DFT results

With transition-state theory on rev-vdW-DF2//r2SCAN+rVV10, we obtain for the reaction Ru(acac)2(CO)2 → C12H13O6Ru* + H* (by C-H scission; Ru(acac)2(CO)2 = bis(acetylacetonato)dicarbonylruthenium) on clean Ru(0001) surface (1.57 nm² cell, gas at 10 Pa) (remark: this method missed its lab check on sticking probabilities; assumes that the H is carried off; the adsorbed molecule has a nearly broken bond; with estimated vibrations) a log10 of the net rate per site in s⁻¹ at 150 °C, for this reaction in the absence of competing ones of 3.6, a log10 of the net rate per site in s⁻¹ at 250 °C, for this reaction in the absence of competing ones of 4.1, a log10 of the net rate per site in s⁻¹ at 350 °C, for this reaction in the absence of competing ones of 4.0 and a log10 of the net rate per site in s⁻¹ at 450 °C, for this reaction in the absence of competing ones of 4.0.